Calculated properties

regular Si-Si bond with added N near the interface of Si₄O₅N₂ on Si(001), 0.1 Å deep in a-Si₄O₅N₂, measured from interface 2 | HSE06 (remark: one site in one model; a lower state of another sort isn't counted; not checked against measurements) | passivation reaction energy ΔEr (products minus reactants, N₂ molecules as the atom reservoir, EF at mid-gap of Si) -0.81 eV | reaction energy ΔE of defect + NH₃ → passivated defect + 3/2 H₂ (Fermi level at Si midgap, negative when exothermic) 0.30 eV
A-type La₂O₃, v_O–Zr_La complex, lowest-energy configuration for each charge state | HSE06 (remark: the supercell may bias an open shell's anisotropy; not checked against measurements) | lowest of the three principal elastic dipole components, charge +2, Fermi level pinned to the VBM (positive = lattice dilation) -11.2 eV | second-largest principal value of the elastic dipole tensor Pij at q = +2 with the Fermi level at the valence band edge (positive sign for expansion) -11.2 eV | most positive principal value of the elastic dipole tensor for charge state +2, Fermi level pinned at the VBM (positive for an expansive defect) -1.6 eV